Computed values

- C (carbon) [Fd-3m], tensile axis ∥ [221], all other σij = 0: DFT-PBEsol Cauchy stress at 13.9% tensile strain 93.1 GPa, Cauchy stress at 15% tensile strain 93.0 GPa, Cauchy stress at 15.6% tensile strain 90.2 GPa
- AlN (aluminum nitride) [P63mc], ordered alloy with Ge substituting for 1 of 8 Al atoms, B4 parent lattice, cell formula Al7GeN8, cell symmetry P3m1, total charge 0, tensile axis [0001], uniaxial stress conditions: RPBE Cauchy stress at 1% tensile strain 2.46 GPa, Cauchy stress at 2.5% tensile strain 6.22 GPa, Cauchy stress at 5% tensile strain 12.4 GPa, Cauchy stress at 7.5% tensile strain 18.1 GPa, Cauchy stress at 10% tensile strain 22.9 GPa, Cauchy stress at 12.5% tensile strain 25.9 GPa
- TiN [Fm-3m], in uniaxial strain normal to (100), lateral lattice held: DFT-r2SCAN Cauchy stress at 1.2% tensile strain 7.03 GPa, Cauchy stress at 3% tensile strain 15.6 GPa, Cauchy stress at 6% tensile strain 26.1 GPa
- Si (silicon) [Fd-3m], ordered alloy with As substituting for 1 of 16 Si atoms, Si15As (F-43m), uncharged cell, stretched in the [111] direction with all other strains free to relax: DFT-r2SCAN Cauchy stress at 1% tensile strain 1.47 GPa, Cauchy stress at 2.5% tensile strain 3.66 GPa, Cauchy stress at 5% tensile strain 7.48 GPa, Cauchy stress at 7.5% tensile strain 11.1 GPa, Cauchy stress at 10% tensile strain 14.2 GPa, Cauchy stress at 12.5% tensile strain 16.3 GPa
- Pt2Si (diplatinum silicide) [I4/mmm], tensile axis ∥ [110], all other σij = 0: DFT-r2SCAN (remark: past the peak, where the crystal may have given way) Cauchy stress at 2.5% tensile strain 5.55 GPa
- MoSi2 [I4/mmm], C11b structure, in uniaxial strain normal to (100), lateral lattice held: RPBE (remark: past the first instability in r2SCAN) Cauchy stress at 18% tensile strain 39.0 GPa, Cauchy stress at 21% tensile strain 39.1 GPa, Cauchy stress at 24% tensile strain 38.2 GPa
- GaAs (gallium(III) arsenide) [F-43m], tensile axis ∥ [221], all other σij = 0: DFT-PBEsol Cauchy stress at 15% tensile strain 12.0 GPa, Cauchy stress at 17.5% tensile strain 12.6 GPa, Cauchy stress at 20% tensile strain 12.7 GPa, Cauchy stress at 20.6% tensile strain 12.6 GPa, Cauchy stress at 21.2% tensile strain 12.6 GPa, Cauchy stress at 22.5% tensile strain 12.2 GPa
- BN (boron nitride) [F-43m], tensile axis ∥ [111], all other σij = 0: DFT-PBEsol Cauchy stress at 1% tensile strain 9.47 GPa, Cauchy stress at 2.5% tensile strain 22.6 GPa, Cauchy stress at 5% tensile strain 41.2 GPa, Cauchy stress at 7.5% tensile strain 54.8 GPa, Cauchy stress at 8.8% tensile strain 58.9 GPa, Cauchy stress at 10% tensile strain 61.3 GPa
- Ru (ruthenium metal) [P63/mmc], uniaxial tension along [2-1-10] superimposed on a constant hydrostatic pressure of 8 GPa, other stress components relaxed, stress and strain relative to the hydrostatic state: DFT-PBEsol Cauchy stress at 1% tensile strain 5.45 GPa, Cauchy stress at 2.5% tensile strain 12.7 GPa, Cauchy stress at 5% tensile strain 22.8 GPa, Cauchy stress at 7.5% tensile strain 29.8 GPa, Cauchy stress at 10% tensile strain 34.0 GPa, Cauchy stress at 12.5% tensile strain 35.0 GPa
- Al (aluminum) [Fm-3m], uniaxial tension along [111] superimposed on a constant hydrostatic pressure of 8 GPa, other stress components relaxed, stress and strain relative to the hydrostatic state: DFT-PBEsol Cauchy stress at 15% tensile strain 14.8 GPa, Cauchy stress at 17.5% tensile strain 16.1 GPa
- LiNbO3 [R3c], LiNbO3-type structure, in tension along [10-11], other stresses relaxed: DFT-r2SCAN Cauchy stress at 1% tensile strain 1.71 GPa, Cauchy stress at 2.5% tensile strain 4.11 GPa, Cauchy stress at 5% tensile strain 7.62 GPa, Cauchy stress at 7.5% tensile strain 9.98 GPa, Cauchy stress at 8.1% tensile strain 10.2 GPa, Cauchy stress at 8.8% tensile strain 10.3 GPa
- Ag [Fm-3m], in tension along [110], other stresses relaxed: DFT-PBEsol Cauchy stress at 1% tensile strain 0.85 GPa, Cauchy stress at 2.5% tensile strain 1.85 GPa, Cauchy stress at 5% tensile strain 2.91 GPa, Cauchy stress at 6.2% tensile strain 3.12 GPa, Cauchy stress at 7.5% tensile strain 3.23 GPa, Cauchy stress at 8.8% tensile strain 3.15 GPa
- ZnO (zinc(II) oxide) [P63mc], wurtzite, uniaxial tension along [0001], all other stress components relaxed: DFT-PBEsol Cauchy stress at 1% tensile strain 1.49 GPa, Cauchy stress at 2.5% tensile strain 3.89 GPa, Cauchy stress at 5% tensile strain 8.21 GPa, Cauchy stress at 7.5% tensile strain 12.9 GPa, Cauchy stress at 10% tensile strain 17.6 GPa, Cauchy stress at 12.5% tensile strain 22.2 GPa
- TaC (tantalum monocarbide) [Fm-3m], tensile axis ∥ [100], all other σij = 0: DFT-r2SCAN (remark: past the first instability in r2SCAN) Cauchy stress at 7.5% tensile strain 35.1 GPa, Cauchy stress at 10% tensile strain 39.9 GPa, Cauchy stress at 12.5% tensile strain 42.7 GPa, Cauchy stress at 15% tensile strain 43.1 GPa, Cauchy stress at 17.5% tensile strain 42.7 GPa, Cauchy stress at 20% tensile strain 41.5 GPa
- NiAl (nickel monoaluminide) [Pm-3m], uniaxial tension along [100] superimposed on a constant hydrostatic pressure of 8 GPa, other stress components relaxed, stress and strain relative to the hydrostatic state: DFT-PBEsol (remark: past the first instability in r2SCAN) Cauchy stress at 55% tensile strain 50.0 GPa, Cauchy stress at 57.5% tensile strain 50.8 GPa, Cauchy stress at 60% tensile strain 51.2 GPa, Cauchy stress at 62.5% tensile strain 51.2 GPa, Cauchy stress at 65% tensile strain 51.0 GPa, Cauchy stress at 67.5% tensile strain 50.3 GPa
- CoSi2 (cobalt disilicide) [Fm-3m], fluorite structure, [100] tension at a constant hydrostatic pressure of 4 GPa, other stress components relaxed, stress and strain relative to the hydrostatic state: DFT-r2SCAN (remark: run without spin, though a magnetic state lies lower at the highest stress; past the first instability in r2SCAN) Cauchy stress at 30% tensile strain 32.7 GPa, Cauchy stress at 32.5% tensile strain 35.3 GPa, Cauchy stress at 35% tensile strain 37.5 GPa, Cauchy stress at 37.5% tensile strain 39.6 GPa, Cauchy stress at 40% tensile strain 41.3 GPa, Cauchy stress at 42.5% tensile strain 42.7 GPa